r2SCAN predicts that a Zr₃S(1 0 0) slab (space group I4̄) (10.7-Å-thick slab) has a surface formation energy of 1.7 J m-2.